Computed values

## dissociative electron capture by gaseous SbCl3(PH3) to give SbCl2(PH3)⁻ and atomic chlorine
ωB97M-V//ωB97X-D3(BJ) results
remark: not checked against measurements
thermochemical threshold at 0 K: 1.46 eV

## clean (0001) surface of cobalt, reaction Ru(tmm)(CO)3 → Ru(tmm)(CO)2* + CO* (Ru(tmm)(CO)3 = tricarbonyl(trimethylenemethane)ruthenium) at a full inhibitor layer of acetic acid (bound by AcOH → C2H3O2* + ½ H2; 6.8 per nm²), 1.47 nm² cell, gas at 10 Pa
transition-state theory on optB88-vdW//r²SCAN+rVV10 results
remark: not checked against measurements; a structure isn't fully relaxed; a surface atom is drawn up, over an unknown barrier; from a constrained structure, not a true saddle; the inhibitors move aside, over an unknown barrier; with estimated vibrations
log10 of the surface reaction rate constant relative to the adsorbed state, k in s⁻¹, T = 250 °C: -16.7

## V + Zr system (two neutral atoms in free space), lowest electronic state found, spin-unrestricted
scalar-relativistic r²SCAN results
N↑ − N↓ at 0.6 Å separation: 1
N↑ − N↓ at 0.7 Å separation: 1
N↑ − N↓ at 0.8 Å separation: 1
N↑ − N↓ at 0.9 Å separation: 1
N↑ − N↓ at 1 Å separation: 1
N↑ − N↓ at 1.1 Å separation: 1

## [MoCl6]2- in aqueous media, octahedral, triplet
ωB97M-V/SMD//B3LYP-D4 with no outer waters results
remark: a species may have a lower form
ε_HOMO: -8.627 eV
E_LUMO (possibly a diffuse state): -1.696 eV
gas-to-solution transfer energy (continuum solvent model): -664.1 kJ/mol
dipole moment relative to the centre of mass: 0.00 D

## gas-phase dissociative electron attachment e⁻ + SnMe2(NMe2) → SnMe(NMe2) + CH3⁻
B2GP-PLYP-D3(BJ)//ωB97X-D3(BJ) results
remark: not checked against measurements
thermochemical threshold at 0 K: 1.16 eV

## restructured amorphous SiO2 surface bearing free OH groups following uptake of 4.1 HCl per nm², 1.45 nm² cell
r²SCAN+rVV10 results
remark: a rebuilt layer, which a real surface needn't reach; one patch of a glass that a learned potential made
number of back bonds broken in the simulation cell: 11

## vacancy-compensated Ca-doped Pca2₁ HfO2, Ca on 6.25% of cation sites and vacancies on 3.12% of O sites, stress-free, one quasi-random Hf30Ca2O62 cell, single domain, axis 1 the long one and 3 along the polarization as counted from fluorite
PBEsol results
remark: not checked against measurements
piezoelectric strain coefficient d33: -1.6 pm/V
piezoelectric strain coefficient d31: -1.6 pm/V
piezoelectric strain coefficient d32: -2.6 pm/V
piezoelectric strain coefficient d15: -2.3 pm/V
piezoelectric strain coefficient d24: 6.8 pm/V
effective piezoelectric coefficient d33,f of a clamped film along c: -3.00 pm/V

## bare Cu(111), reaction [C6H6N]* + Hf(OiPr)4 → OiPr* + [C6H6N]Hf(OiPr)3 (Hf(OiPr)4 = tetraisopropoxohafnium) at a full inhibitor layer of aniline (bound by aniline → C6H6N* + ½ H2; 5.4 per nm²), 1.48 nm² cell
r²SCAN+rVV10 results
remark: a surface atom is drawn up, over an unknown barrier; an inhibitor lifts off the surface, over an unknown barrier; an unconfirmed saddle
d_TS(Hf–N), reacting atoms: 2.26 Å
d_TS(Hf–O), reacting atoms: 3.02 Å
d_TS(O–Cu), reacting atoms: 1.79 Å
d_TS(N–Cu), reacting atoms: 1.89 Å

## Re(0001) whose terrace holds 1.0 F atoms per nm², etch step *ReF + *F → ReF2(g) (the Re is an adatom, and takes F from the terrace), 1.05 nm² cell
RPBE//r²SCAN+rVV10 results
remark: not checked against measurements
surface reaction energy before product desorption: -0.22 eV

## W5Si3 (space group I4/mcm, no. 140), off-center N_Si, the 8h Si site
PBEsol + defect scattering theory results
remark: not checked against measurements; spin-orbit coupling would change it; another form has nearly the same energy
Tr(Δρ_0)/(3c) (c → 0): 50.4 μΩ cm per at.%

## Σ3 (111)[1-10] symmetric tilt grain boundary in bcc Fe
r2SCAN results
remark: not checked against measurements; r2SCAN probably overstates its magnetism; a lower structure may exist
W_sep (work of separation): 4.06 J/m^2

## aqueous conversion of [NbOCl2(OH)(H2O)2] (distorted octahedral, singlet) to [NbOCl2(OH)(H2O)] (square pyramidal, singlet), balanced by liquid water
ωB97M-V/SMD//B3LYP-D4 with no outer waters results
remark: not checked against measurements
ΔG° at 25 °C: 19.9 kJ/mol

## orthorhombic (Pca2_1) ZrO2(001) ferroelectric capacitor with Mo-terminated MoN(0001) electrodes at zero bias, 8 cation planes thick, NiAs-type MoN strained to fit the film, abrupt single-domain model, polarization counted from cubic fluorite
PBEsol on r²SCAN+rVV10 geometries results
remark: the same calculation in HSE06 missed its lab check; the electrode is strained by up to 7.6%
n-type Schottky barrier with polarisation pointing away from the interface: 0.96 eV
electron barrier Φ_e at the interface with positive bound polarization charge: 1.62 eV
E_F − E_V at the interface that the polarisation points away from: 2.89 eV
hole barrier height for polarization directed toward the interface: 2.22 eV

## In+Nb co-substituted HfO2 with the tetragonal P42/nmc structure (cation-site fractions: 3.12% In, 3.12% Nb), stress-free, one quasi-random Hf30InNbO64 cell
r²SCAN+rVV10 results
effective coordination number around In: 6.0
average bond length l_av of In: 2.175 Å
effective coordination number around Hf: 6.6
average bond length l_av of Hf: 2.136 Å
effective coordination number around Nb: 4.3
average bond length l_av of Nb: 1.923 Å

## HBr/wz-ZnO(10-10) adsorption system (4.5 molecules nm⁻², initially bare surface), 1.34 nm² cell
r²SCAN+rVV10 results
vacuum level offset between the modified and unmodified surfaces (modified minus unmodified), referenced to the bulk-like region of the slab: 1.04 eV

## CHCCHC(a) → 2 CHC(a) over Ir(211)
rev-vdW-DF2 results
remark: this method missed its lab check
energy barrier for the surface reaction from the adsorbed initial state: 1.43 eV

## aqueous oxidation of the Si-Si bond of SiH(OH)-SiH2 in the ring SiH(OH)(SiH2)4 (a cluster model of amorphous silicon) by H2O2, 3 further explicit waters, etchant at 1 mol/L, an alternative to the lowest path found, multistep oxidation
LC-ωPBE-D3(BJ)/SMD//B3LYP-D4 results
remark: this method missed its lab check
ΔG‡ at 25 °C (maximum rise in G from the reactants or any prior minimum): 107.1 kJ/mol

## a-InGaZnO (In:Ga:Zn = 4:1:1), O atom (bonded to 3 In; to 3 In and 1 Ga without the defect; 2.71 Å from the defect) at an O vacancy (charge 0; the missing O was bonded to 2 In and 2 Ga; nearest metals Ga at 1.5 Å, Ga at 1.7 Å, In at 2.3 Å, In at 2.4 Å and Ga at 3.4 Å)
r2SCAN results
remark: not checked against measurements; a learned potential made the glass; the structure isn't a minimum in HSE06; with the core hole its sign may differ
initial-state O 1s core-level binding energy shift relative to the O average in the defect-free film: 0.36 eV
initial-state O 1s core-level binding energy shift relative to the same atom in the defect-free structure: 0.03 eV

## bare, unpassivated (10-10) GaN, Cl atom (in BCl2; bonded to B; one of 2 alike) of reacted BCl3 (split into BCl2 (on N) and Cl (on Ga)), coverage 1.01 per nm²
r²SCAN on r²SCAN+rVV10 geometries results
remark: other products may be lower
Q_Bader of Cl (ground state): -0.67 e
QTAIM charge of Cl in the presence of the core hole, including the hole's charge: 0.03 e
screening electrons gained by the adsorbate with the core hole (Bader count, which overstates charge transfer): 0.26
initial-state ΔBE(Cl 2p3/2) range across like atoms (max − min): 0.11 eV

## surface step CH2C(CH2)CHO* + O* → CH2C(CH2)CO* + OH* on the (10-11) face of ruthenium
r²SCAN+rVV10//rev-vdW-DF2 results
remark: the same calculation in rev-vdW-DF2 missed its lab check
reaction barrier referenced to the separately adsorbed reactants: 1.64 eV

## Si(111), with one H on each top Si atom, band of the Hf-N stretch of N bonded to two C and Hf (mixed with the rock of CH3 bonded to C; skeletal bend at N bonded to two C and Hf; 2 modes per cell) at the reacting site after the step Si-H* + Hf(NEtMe)4 → Si-Hf(NEtMe)3* + HNEtMe, 1.2 nm² cell
rev-vdW-DF2 results
remark: the product may have lower forms
average length of the stretching bonds: 2.021 Å

## tetragonal (P42/nmc) Hf0.25Zr0.75O2 with Sc on 6.25% of the cation sites and compensating vacancies on 1.56% of the O sites, stress-free, one quasi-random Zr23Hf7Sc2O63 cell
r²SCAN+rVV10 results
remark: not checked against measurements
B_VRH: 193 GPa
shear modulus G (VRH): 73 GPa

## gas-phase reaction In(NMe2)(OH)2 → In(NMe2)(OH) + OH
a collision-limit estimate on PBE0-D3(BJ) results
remark: not checked against measurements
common logarithm of an upper bound on the high-pressure-limit rate constant in s⁻¹ at 200 °C: -18.2
common logarithm of an upper bound on the high-pressure-limit rate constant in s⁻¹ at 300 °C: -11.8
common logarithm of an upper bound on the high-pressure-limit rate constant in s⁻¹ at 400 °C: -7.3

## HfO2 in the polar orthorhombic Pca2_1 structure with W replacing 6.25% of the cations and 3.12% of the cation sites left empty for charge compensation, stress-free, one quasi-random Hf29W2O64 cell, lowest unconstrained path found for polarization reversal in 32 formula units
r²SCAN+rVV10 results
remark: not checked against measurements
switching barrier E_b: 50.6 meV per formula unit

## polar Pca2_1 Hf0.5Zr0.5O2(001) slab between the (110) faces of two molybdenum electrodes shorted together, 8 cation planes thick, ordered alloy, bcc Mo strained to fit the film, abrupt single-domain model, polarization counted from cubic fluorite, with Ta in place of all the outermost cations and 1/2 O added for each outermost cation at its top interface, polarized toward the top interface, planes counted from the interface that the polarization points away from
r²SCAN+rVV10 results
remark: not checked against measurements
layer-projected DOS at the Fermi energy, cation layer 7: 0.013 per eV per cation
layer-projected DOS at the Fermi energy, cation layer 8: 0.24 per eV per cation

## the aqueous reaction H2O + Si(OH)(SiH3)2(SnH3) → Si(OH)2(SiH3)(SnH3) + SiH4, undissociated molecules at 1 mol/L in pure water, no explicit solvent
r²SCAN-D4/SMD//B3LYP-D4 results
remark: checked against only a few measurements
Gibbs free energy of reaction at 25 °C: -89.5 kJ/mol

## gaseous Mo(EtCp)2, name: bis(ethylcyclopentadienyl)molybdenum
binary-encounter-Bethe (BEB) theory on Hartree-Fock orbitals with an ωB97M-V threshold results
remark: not checked against measurements; Hartree-Fock's electronic state may differ from DFT's
σ_max (total electron-impact ionization): 37.8 Å²
energy of the electron-impact ionisation cross-section maximum: 72 eV

## Mn + Sb system (two neutral atoms in free space), lowest electronic state found, positive if the Sb end is positive
scalar-relativistic r²SCAN results
electric dipole moment at an internuclear distance of 0.3 Å: 2.00 D
electric dipole moment at an internuclear distance of 0.35 Å: 2.04 D
electric dipole moment at an internuclear distance of 0.4 Å: 0.97 D
electric dipole moment at an internuclear distance of 0.45 Å: -0.87 D
electric dipole moment at an internuclear distance of 0.5 Å: -0.84 D
electric dipole moment at an internuclear distance of 0.6 Å: -0.62 D

## bare monoclinic ZrO2(-111), reaction HfCl3* → HfCl2* + Cl* (further dissociation; following HfCl4 → HfCl3* + Cl*; the grafted Hf is bonded to two O of the surface), 1.33 nm² cell
ωB97M-V//r²SCAN+rVV10 results
remark: not checked against measurements
reaction energy, E(products) − E(reactants): 0.60 eV
ΔE to the best-site product found: 0.46 eV

## one potassium atom on an unsupported 1T-phase PtS2 monolayer with one sulfur vacancy on the upper side, where it lands from below
r²SCAN+rVV10 results
remark: this method missed its lab check
out-of-plane position relative to the sheet center plane: -3.53 Å

## a 4-layer stack of BN in Ab Bc Ab Bc stacking, sites lettered from the bottom, anions in capitals, in an applied vertical field D/ε0, positive upward, atoms held fixed, steps are vacuum above minus below, without the applied field's own drop
rev-vdW-DF2 results
remark: not checked against measurements
potential jump in a -2 V/nm applied perpendicular field: -1540.4 mV
potential jump in a -1 V/nm applied perpendicular field: -703.5 mV
potential jump in a -0.4 V/nm applied perpendicular field: -201.1 mV
potential jump in a 0 V/nm applied perpendicular field: 133.8 mV
potential jump in a 0.4 V/nm applied perpendicular field: 468.4 mV
potential jump in a 1 V/nm applied perpendicular field: 970.8 mV

## TiBr4_ad → TiBr3_ad + Br_ad on TiSi2(021) (C49 phase, Si termination, axes b > c > a)
rev-vdW-DF2 results
remark: DFT didn't follow the whole path
length of the breaking Ti-Br bond in the transition state: 2.37 Å
transition-state imaginary-mode wavenumber with immobile slab atoms, sign dropped: 23 cm^-1
total net Bader charge of the adsorbed species in the TS geometry: -0.20 e
zero-point energy correction to the forward activation energy: -0.01 eV